[HSE06 + SOC] β-SnSe (Cmcm), conduction electrons: maximum power factor per unit relaxation time (PF/τ) at room temperature = 13 ×10¹⁰ W/(m K² s), maximum power factor per unit relaxation time (PF/τ) at 600 K = 47 ×10¹⁰ W/(m K² s), maximum power factor per unit relaxation time (PF/τ) at 900 K = 92 ×10¹⁰ W/(m K² s)